Computed values

We ran PBEsol on Ca₂LaYGa₄Si₃Ge (Cm) and found that its heat of formation is -0.60 eV atom⁻¹.
We ran AM05 on Ba4Se3Te (Pmmm) (remark: doubtful: it includes the strain energy of another functional's geometry) and found that its heat of formation is -1.93 eV atom⁻¹.